Simulation summary

At the GGA-PBE level, a neutral vacancy on the indium sublattice (VIn) in AlGaIn₂O₆ [P6̄m2] (30-site supercell) shows an average outward relaxation of the first-neighbor shell around the defect of 0.247 angstrom and a maximum host-atom displacement of 0.262 angstrom.